Simulation summary

r²SCAN run on Mn2Pd7Cu2 (Imm2) finished: volume = 14.6 Å³ per atom
r²SCAN run on NiHfSb (F-43m) finished: theoretical band gap Eg = 0.00 eV
r2SCAN+rVV10 run on InLuBa2Se5 (Cmc21) finished: average electron effective mass = 0.27 m_0
r2SCAN+U run on Fe8SiO12 (P21/m) finished: b-axis hole mass mh,b = 3.9 m_0